1. tetragonal CuFeTi₂ (P4/mmm): r2SCAN meta-GGA bulk modulus 138 GPa
2. tetragonal Mn₂Rb₃Br₇ (I4/mmm): r²SCAN+U+rVV10 bulk modulus 24 GPa
3. orthorhombic GaBa₃O (Pnma): r²SCAN+rVV10 bulk modulus 37 GPa
4. CaC4O4 (I41/amd): r2SCAN meta-GGA bulk modulus 68 GPa
5. tetragonal Ga₄InIrY (P4/mmm): r2SCAN meta-GGA bulk modulus 99 GPa
6. LaPdCd (P-62m): r2SCAN meta-GGA bulk modulus 76 GPa
7. orthorhombic ZnCa₂Sb (Amm2): r²SCAN+rVV10 bulk modulus 44 GPa
8. tetragonal InZn₇Ca₂ (P-4m2): r2SCAN meta-GGA bulk modulus 60 GPa
9. monoclinic Ag₂Rb₃CsAs₂ (Pm): r²SCAN+rVV10 bulk modulus 22 GPa
10. triclinic MoNb₄Ta₂ (P-1): r2SCAN meta-GGA bulk modulus 193 GPa
11. hexagonal ZnPdBa (P-6m2): r2SCAN meta-GGA bulk modulus 48 GPa
12. CaGaAs (Pnma): r2SCAN meta-GGA bulk modulus 51 GPa
13. hexagonal InPt₂Sc (P6₃/mmc): r2SCAN meta-GGA bulk modulus 149 GPa
14. monoclinic VAlGa₂O₆ (C2/c): r²SCAN+U bulk modulus 197 GPa
15. monoclinic C₃H₉Al₃NO₁₄P₃ (Cc): r²SCAN+rVV10 bulk modulus 42 GPa
16. monoclinic AuYO₃ (P2₁/m): r2SCAN meta-GGA bulk modulus 124 GPa